Simulation summary

cubic ScFeRhIr (F4̄3m, cubic) / r2SCAN / interband ε2 (3 eV): 15 / interband ε2 (5 eV): 12
tetragonal Y₂Pd₁₄B₅ (I4₁/amd, tetragonal) / r2SCAN / interband ε2 (3 eV): 14 / interband ε2 (5 eV): 6.8
VIrPtZn (P4mm) / r2SCAN / interband ε2 (0.5 eV): 65 / interband ε2 (0.75 eV): 42 / interband ε2 (1 eV): 41 / interband ε2 (1.25 eV): 42 / interband ε2 (1.5 eV): 42 / interband ε2 (2 eV): 30
SrRh5Sb3 (Cmcm) / r2SCAN / interband ε2 (0.5 eV): 68 / interband ε2 (0.75 eV): 41 / interband ε2 (1 eV): 33 / interband ε2 (1.25 eV): 28 / interband ε2 (1.5 eV): 27 / interband ε2 (2 eV): 19
BaIn2Si2 (Cmcm) / r2SCAN / interband ε2 (3 eV): 22 / interband ε2 (5 eV): 6.0
orthorhombic Ni₂RhGe (Fmmm, orthorhombic) / r2SCAN / interband ε2 (3 eV): 14 / interband ε2 (5 eV): 7.5
tetragonal YNiGa₂Al₄ (P4/mmm, tetragonal) / r2SCAN / interband ε2 (0.5 eV): 38 / interband ε2 (0.75 eV): 39 / interband ε2 (1 eV): 36 / interband ε2 (1.25 eV): 28 / interband ε2 (1.5 eV): 24 / interband ε2 (2 eV): 22
trigonal Pd₂SnTe₃ (P3̄m1, trigonal) / r2SCAN+rVV10 / interband ε2 (0.5 eV): 105 / interband ε2 (0.75 eV): 53 / interband ε2 (1 eV): 44 / interband ε2 (1.25 eV): 40 / interband ε2 (1.5 eV): 36 / interband ε2 (2 eV): 22